Calculated properties

Task: estimate the DFT-PBEsol result for BaMgAl2Si [#44].
Answer: formation energy from the elements -0.3 eV/atom

Q: What does DFT-r2SCAN give for BaCdO2 [R-3m]?
A: The formation energy from the elements is -1.9 eV/atom.

Task: estimate the PET-OMAD-S (machine-learned potential) result for CaHfN2 [#141].
Answer: formation energy from the elements -1.6 eV/atom

Q: What does r2SCAN+D3(BJ) give for AuPSeS [P1]?
A: The formation energy from the elements is -0.1 eV/atom.

Task: estimate the DFT-PBEsol result for YScAl2O6 [#148].
Answer: formation energy from the elements -3.2 eV/atom

Task: estimate the DFT-PBEsol result for Ga2Ge2O7 [#12].
Answer: formation energy from the elements -1.7 eV/atom

Task: estimate the SevenNet-l3i5 (machine-learned potential) result for Cu3VS4 [#215].
Answer: formation energy from the elements -0.5 eV/atom

Q: What does revTPSS give for ordered In0.5Al0.25Ga0.25P0.5Sb0.5 [#8] (remark: doubtful: it includes the strain energy of another functional's geometry)?
A: The formation energy from the elements is -0.1 eV/atom.

Task: estimate the DFT (LDA) result for CsLi2Sb [#38].
Answer: formation energy from the elements -0.6 eV/atom

Task: estimate the r2SCAN+SOC result for In4GaPAs4 [Imm2].
Answer: formation energy from the elements -0.4 eV/atom

Q: What does DFT-HSE06 give for Ca2PtAu [#38]?
A: The formation energy from the elements is -0.9 eV/atom.

Q: What does DFT-HSE06 give for CrPb2 [#139] (remark: not the ground state; doubtful: it relaxed to a cell whose proportions differ from the given one's by over 8%)?
A: The formation energy from the elements is 0.2 eV/atom.